When orthorhombic AlHf2N5Ti2 (#44) is calculated with PBEsol, the density of states within about 0.2 eV of the Fermi level is 0.301 states/eV per atom.
We ran PBE0@PBE on Ga5AlN6 (P3m1) (+1% uniaxial strain along [11-20]) and found that its calculated smallest direct gap is 4.079 eV.
We ran PBE on monoclinic C7Ge3Si2 (#8) (-1.2% isotropic strain within the (100) plane) and found that its density of states within about 0.4 eV of the Fermi level is 0.165 states/eV per atom, its energy relative to the unstrained cell is 3.853 meV/atom and its mean in-plane stress, positive in tension is -4.623 GPa.
When cubic FNa (#216) is calculated with r2SCAN+rVV10, the energy relative to the rocksalt structure is 160.7 meV/atom.
We ran SevenNet-l3i5 (machine-learned potential) on Cs2NaAlCl6 (Fm-3m) (-2% biaxial strain in the (001) plane) and found that its volume is 28.0 Å³ per atom.
When triclinic ordered W0.25Mo0.75 (#2) is calculated with PET-OMat-S (machine-learned potential), the volume is 15.9 Å³ per atom.
We ran PBE on Pb2TiSnO6 (P4/mmm) (at 15 GPa) and found that its volume is 12.3 Å³ per atom.
When a sheet of InGaSSe is calculated with r2SCAN, the lattice constant a is 3.802 Å, the mean distance to the nearest neighbour is 2.502 Å, the height between the outermost atoms is 4.995 Å, the shortest distance from Ga to its first shell of neighbours is 2.406 Å and the longest distance from Ga to its first shell of neighbours is 2.622 Å.
When monoclinic Mo4S3Se4Te (#8) (uniaxial strain ∥ [010]: -0.8%) is calculated with GFN1-xTB (tight binding), the hole mass (harmonic mean over directions) is 3.260 m_e.
We ran r2SCAN on InAl3O6 (Cm) (+0.8% biaxial strain in the (010) plane) and found that its lattice constant a is 12.35 Å, its lattice constant b is 3.025 Å, its lattice constant c is 5.860 Å, its density is 4.541 g/cm³, its mean distance to the nearest neighbour is 1.821 Å and its shortest distance from O to its first shell of neighbours is 1.746 Å.
When orthorhombic Fe3Mn2Ni3Pt4 (#38) (uniaxial strain ∥ [001]: +1.5%) is calculated with PBE, the density of states within about 0.4 eV of the Fermi level is 1.018 states/eV per atom, the spin polarisation near the Fermi level is -31.91 %, the largest spin moment on one atom is 3.371 μB, the energy relative to the unstrained cell is 1.787 meV/atom and the uniaxial stress, positive in tension is 2.811 GPa.
When trigonal C5Si3Ti2 (#156) is calculated with PBEsol, the lattice constant a is 3.168 Å, the lattice constant c is 13.02 Å, the density is 3.523 g/cm³, the mean distance to the nearest neighbour is 1.919 Å, the shortest distance from Si to its first shell of neighbours is 1.862 Å and the longest distance from Si to its first shell of neighbours is 1.927 Å.